First-principles data

r²SCAN run on rhombohedral Cu1 K4 Rb1 Sb2 in #166 finished: bulk modulus B0 = 17 GPa
PBEsol run on trigonal F6 Mn2 Pb1 in #162 finished: bulk modulus B0 = 67 GPa